DFT results

## ordered In₀.₅Ga₀.₅As₀.₂₅Sb₀.₇₅(112̄0) (P3m1, no. 156), 8.8 Å film
HSE06 results
remark: doubtful: it includes the strain energy of another functional's geometry
surface energy γ: 0.31 J/m^2

## Cs₅HBr₄(001) (I4/mmm, no. 139), 17.6 Å film
PET-OMat-S (machine-learned potential) results
surface energy γ: 0.07 J/m^2

## ScMgS₂(112̄0) (R3̄m, no. 166), 3.6 Å film
mBEEF results
remark: doubtful: it includes the strain energy of another functional's geometry
surface energy γ: 0.82 J/m^2

## AlGa₂As₃(100) (C2, no. 5), 18.0 Å film
PBEsol+D3 results
remark: doubtful: it includes the strain energy of another functional's geometry
surface energy γ: 0.98 J/m^2

## ordered CdS₀.₅Se₀.₅(100) (Pmmn, no. 59), 3.9 Å film
rMS-RPBEl results
remark: doubtful: it includes the strain energy of another functional's geometry
surface energy γ: 0.24 J/m^2

## Al₆CuCo₅(010) (Cmmm, no. 65), 12.1 Å film
vdW-DF2 results
remark: doubtful: it includes the strain energy of another functional's geometry
surface energy γ: 1.32 J/m^2

## Ti2VO6 (Pnnm), (100) surface, 7.0 Å film
HSE06 results
surface energy γ: 0.92 J/m^2

## NiIr(101̄0) (R3̄m, no. 166), 6.1 Å film
PBEsol results
surface energy γ: 2.87 J/m^2

## VZn₂AcN₄(100) (I4̄2m, no. 121), 5.3 Å film
BEEF-vdW results
remark: doubtful: it includes the strain energy of another functional's geometry
surface energy γ: 1.10 J/m^2

## Al₃Ga₂CuY₃(101̄0) (P6̄2m, no. 189), 6.0 Å film
r²SCAN+rVV10 results
surface energy γ: 1.61 J/m^2

## Ti5MoMn6 (Immm), (001) surface, 12.5 Å film
PBEsol results
surface energy γ: 2.87 J/m^2

## ZnAgAu₂(112̄0) (R3̄m, no. 166), 7.2 Å film
PBEsol results
surface energy γ: 1.18 J/m^2

## InMg₅(100) (Amm2, no. 38), 4.8 Å film
HSE06 results
remark: doubtful: it includes the strain energy of another functional's geometry
surface energy γ: 0.75 J/m^2

## B2 AlPt(110), 6.5 Å film
PBEsol results
surface energy γ: 1.21 J/m^2

## MoCo5 (P-62m), (10-10) surface, 15.1 Å film
LDA results
remark: doubtful: it includes the strain energy of another functional's geometry
surface energy γ: 3.69 J/m^2

## InCsBr₂(001) (C2/c, no. 15), 16.7 Å film
r2SCAN results
remark: doubtful: it includes the strain energy of another functional's geometry
surface energy γ: 0.07 J/m^2